DFT results

Q: What does GFN1-xTB (tight binding) give for gallium aluminum phosphide (GaAlP2) (P-4m2, No. 115) (biaxially strained by -0.5% in the (001) plane)?
A: The ΔE vs. the undeformed cell is 0.358 meV/atom and the average in-plane stress (σ_xx + σ_yy)/2 (tensile > 0) is -0.522 GPa.

Task: estimate the TPSSh result for Mn2OSe (I-42d, No. 122) (remark: not the ground state).
Answer: average volume per atom 18.7 Å³ per atom

Task: estimate the DFT (PBEsol) result for intermetallic IrRh5Co4 (Cmmm, No. 65) (remark: not the ground state).
Answer: Rh3Co2–Ir3Co2 mixing energy (I4/mmm endmembers as reference) -2.357 meV/atom, isotropic Poisson ratio (VRH) 0.252, longitudinal wave speed c_L in a polycrystal 6.065 km s⁻¹, isotropic aggregate V_S 3.493 km s⁻¹ and Debye temperature from elastic constants 499.8 K

Task: estimate the PBEsol+DMFT result for TiSi (P4/mmm).
Answer: largest screened d-shell local moment in the paramagnetic phase 0.063 Bohr magnetons, maximum equal-time d-shell moment 1.615 Bohr magnetons and quasiparticle mass enhancement 1/Z 1.131

Task: estimate the HSE06+D3(BJ) result for HfTeH2 (R-3m, No. 166) (keeping the HfSeH2 lattice).
Answer: theoretical bandgap energy 0.00 eV

Task: estimate the DFT-LDA result for Cd6SSe5 (C2/m, No. 12).
Answer: average volume per atom 21.3 Å³ per atom

Task: estimate the rev-vdW-DF2 result for PdTe2 (palladium ditelluride) (P-3m1, No. 164).
Answer: density of states N(E) averaged over approximately E_F ± 0.2 eV 0.511 states/eV per atom and Fermi velocity averaged over the Fermi surface 6.277 10⁵ m/s

Q: What does HSE06 hybrid DFT give for intermetallic Ti6Mo2Cu3Ni (I4mm, No. 107)?
A: The theoretical bandgap energy is 0.00 eV.

Q: What does PET-MAD-S 1.6 (machine-learned potential) give for Hf5Al (Cmmm) (remark: without LO-TO splitting)?
A: The highest optical phonon frequency at Γ is 253 cm⁻¹.

Task: estimate the r2SCAN+SOC result for Na2ThPbSeS3 (Pm).
Answer: average volume per atom 25.8 Å³ per atom

Task: estimate the SCAN result for Au4BP (P4/mmm, No. 123).
Answer: density of states N(E) averaged over approximately E_F ± 0.2 eV 0.419 states/eV per atom

Task: estimate the r2SCAN meta-GGA result for Ge2SO3 (P21, No. 4).
Answer: mean electronic dielectric constant ε_∞ 3.364 and mean long-wavelength refractive index 1.834